Calculated properties

r2SCAN meta-GGA run on intermetallic CsRh2Cd4 in P4/mmm, no. 123 finished: transport spin polarization (negative if minority spins dominate) = 0.0 %, minimum directional plasma frequency = 2.27 eV, maximum directional plasma frequency ω_p,max = 3.85 eV, resistivity scaling figure of merit ρ_0 × λ = 24.0 10⁻¹⁶ Ω m², ρ_0λ along the optimal transport axis = 19.9 10⁻¹⁶ Ω m², ρλ along the worst axis = 41.2 10⁻¹⁶ Ω m²
r2SCAN meta-GGA run on scandium silver germanide (ScAgGe) in P6_3mc, no. 186 finished: transport spin polarization (negative if minority spins dominate) = 0.0 %
r2SCAN+rVV10 run on intermetallic YZn10Al2 in Immm, no. 71 finished: transport spin polarization (negative if minority spins dominate) = 0.0 %, r.m.s. velocity on the Fermi surface = 8.95 10⁵ m/s, minimum directional plasma frequency = 4.64 eV, resistivity scaling figure of merit ρ_0 × λ = 17.5 10⁻¹⁶ Ω m², ρ_0λ along the optimal transport axis = 13.4 10⁻¹⁶ Ω m², ρλ along the worst axis = 21.6 10⁻¹⁶ Ω m²
r2SCAN meta-GGA run on Zr2NiN in Cmcm finished: transport spin polarization (negative if minority spins dominate) = 0.0 %, minimum directional plasma frequency = 3.23 eV, maximum directional plasma frequency ω_p,max = 4.35 eV, resistivity scaling figure of merit ρ_0 × λ = 12.9 10⁻¹⁶ Ω m², ρ_0λ along the optimal transport axis = 11.2 10⁻¹⁶ Ω m², ρλ along the worst axis = 16.5 10⁻¹⁶ Ω m²
r2SCAN+rVV10 run on yttrium rhodium boride (YRh3B2) in P6/mmm, no. 191 finished: transport spin polarization (negative if minority spins dominate) = 0.0 %, r.m.s. velocity on the Fermi surface = 5.89 10⁵ m/s, minimum directional plasma frequency = 2.92 eV, resistivity scaling figure of merit ρ_0 × λ = 12.4 10⁻¹⁶ Ω m², ρ_0λ along the optimal transport axis = 5.7 10⁻¹⁶ Ω m², ρλ along the worst axis = 29.8 10⁻¹⁶ Ω m²
r2SCAN meta-GGA run on intermetallic Ta6NbAl in Pm-3, no. 200 finished: transport spin polarization (negative if minority spins dominate) = 0.0 %, minimum directional plasma frequency = 3.02 eV, maximum directional plasma frequency ω_p,max = 3.02 eV, resistivity scaling figure of merit ρ_0 × λ = 16.9 10⁻¹⁶ Ω m², ρ_0λ along the optimal transport axis = 16.9 10⁻¹⁶ Ω m², ρλ along the worst axis = 16.9 10⁻¹⁶ Ω m²
r2SCAN meta-GGA run on ZrBr in R-3m finished: transport spin polarization (negative if minority spins dominate) = 0.0 %, minimum directional plasma frequency = 0.08 eV, maximum directional plasma frequency ω_p,max = 0.65 eV, resistivity scaling figure of merit ρ_0 × λ = 293.1 10⁻¹⁶ Ω m², ρ_0λ along the optimal transport axis = 199.7 10⁻¹⁶ Ω m², r.m.s. velocity on the Fermi surface = 1.37 10⁵ m/s
r2SCAN meta-GGA run on intermetallic Ni3Sn in P6_3/mmc, no. 194 finished: transport spin polarization (negative if minority spins dominate) = 0.0 %, minimum directional plasma frequency = 3.37 eV, maximum directional plasma frequency ω_p,max = 5.25 eV, resistivity scaling figure of merit ρ_0 × λ = 12.8 10⁻¹⁶ Ω m², ρ_0λ along the optimal transport axis = 7.6 10⁻¹⁶ Ω m², ρλ along the worst axis = 19.4 10⁻¹⁶ Ω m²
r2SCAN meta-GGA run on intermetallic Y3Ni2 in C2/m, no. 12 finished: transport spin polarization (negative if minority spins dominate) = 0.0 %, minimum directional plasma frequency = 2.17 eV, maximum directional plasma frequency ω_p,max = 3.20 eV, resistivity scaling figure of merit ρ_0 × λ = 20.3 10⁻¹⁶ Ω m², ρ_0λ along the optimal transport axis = 15.5 10⁻¹⁶ Ω m², ρλ along the worst axis = 31.8 10⁻¹⁶ Ω m²
r2SCAN+rVV10 run on Hf2BCl2 in R-3m, no. 166 finished: transport spin polarization (negative if minority spins dominate) = 0.0 %, r.m.s. velocity on the Fermi surface = 7.45 10⁵ m/s, minimum directional plasma frequency = 0.42 eV, resistivity scaling figure of merit ρ_0 × λ = 22.9 10⁻¹⁶ Ω m², ρ_0λ along the optimal transport axis = 15.3 10⁻¹⁶ Ω m², maximum directional plasma frequency ω_p,max = 4.90 eV
r2SCAN meta-GGA run on lutetium niobium cobalt germanide (LuNbCo2Ge4) in Immm, no. 71 finished: transport spin polarization (negative if minority spins dominate) = 0.0 %, minimum directional plasma frequency = 2.15 eV, maximum directional plasma frequency ω_p,max = 2.87 eV, resistivity scaling figure of merit ρ_0 × λ = 23.9 10⁻¹⁶ Ω m², ρ_0λ along the optimal transport axis = 19.8 10⁻¹⁶ Ω m², ρλ along the worst axis = 34.6 10⁻¹⁶ Ω m²
r2SCAN meta-GGA run on intermetallic ScFeGa5 in P4/mmm, no. 123 finished: transport spin polarization (negative if minority spins dominate) = 0.0 %, minimum directional plasma frequency = 2.96 eV, maximum directional plasma frequency ω_p,max = 3.54 eV, resistivity scaling figure of merit ρ_0 × λ = 25.5 10⁻¹⁶ Ω m², ρ_0λ along the optimal transport axis = 19.7 10⁻¹⁶ Ω m², ρλ along the worst axis = 29.9 10⁻¹⁶ Ω m²
r2SCAN meta-GGA run on Sr4AlSi7 in R3 finished: transport spin polarization (negative if minority spins dominate) = 0.0 %, minimum directional plasma frequency = 1.82 eV, maximum directional plasma frequency ω_p,max = 2.04 eV, resistivity scaling figure of merit ρ_0 × λ = 55.9 10⁻¹⁶ Ω m², ρ_0λ along the optimal transport axis = 51.6 10⁻¹⁶ Ω m², ρλ along the worst axis = 67.3 10⁻¹⁶ Ω m²
r2SCAN+rVV10 run on lanthanum titanium antimonide (La3TiSb5) in P6_3/mcm, no. 193 finished: transport spin polarization (negative if minority spins dominate) = 0.0 %, r.m.s. velocity on the Fermi surface = 5.30 10⁵ m/s, minimum directional plasma frequency = 1.96 eV, resistivity scaling figure of merit ρ_0 × λ = 33.4 10⁻¹⁶ Ω m², ρ_0λ along the optimal transport axis = 18.4 10⁻¹⁶ Ω m², ρλ along the worst axis = 56.5 10⁻¹⁶ Ω m²
r2SCAN meta-GGA run on intermetallic Zr5Sn3 in P6_3/mcm, no. 193 finished: transport spin polarization (negative if minority spins dominate) = 0.0 %, minimum directional plasma frequency = 2.10 eV, maximum directional plasma frequency ω_p,max = 3.07 eV, resistivity scaling figure of merit ρ_0 × λ = 29.5 10⁻¹⁶ Ω m², ρ_0λ along the optimal transport axis = 20.1 10⁻¹⁶ Ω m², ρλ along the worst axis = 38.5 10⁻¹⁶ Ω m²
r2SCAN meta-GGA run on intermetallic CaZn2Al2 in I4/mmm, no. 139 finished: transport spin polarization (negative if minority spins dominate) = 0.0 %